Formula & Functional & Remark & Result \\
\hline
amorphous Ag25Se75 & r2SCAN+rVV10 & a learned potential made the glass & material density 5.72 g/cm^3 \\
Al0.35Hf0.24Si0.24Zr0.17O1.59N0.16 glass & r2SCAN+rVV10 & a learned potential made the glass & material density 5.17 g/cm^3 \\
Se39.2Ge34Te16.8Si10 glass & a learned potential & - & mass density ρm 4.463 g/cm^3; number density 33.642 atoms/nm³; ⟨CN⟩ 2.897 \\
Se78Ge8As7S7 glass & r2SCAN+rVV10 & a learned potential made the glass & material density 4.095 g/cm^3; Young modulus 13.055 GPa; CN_avg 2.237; bond length (mean) 2.362 Å; ΔE_form -0.003 eV atom⁻¹ \\
GeO2-SiO2 glass (molar ratio 50:50) & r2SCAN+rVV10 & a learned potential made the glass & material density 2.93 g/cm^3 \\
Se64Sb20Si16 glass & r2SCAN+rVV10 & a learned potential made the glass & material density 4.29 g/cm^3 \\
Hf0.55Zr0.45O2 glass & r2SCAN+rVV10 & a learned potential made the glass & material density 7.589 g/cm^3; Young modulus 145.791 GPa; avg. CN of cations 6.435; bond length (mean) 2.113 Å; ΔE_form -3.699 eV atom⁻¹ \\
amorphous Sb38Ge20Te23Se19 & r2SCAN+rVV10 & a learned potential made the glass & material density 5.61 g/cm^3 \\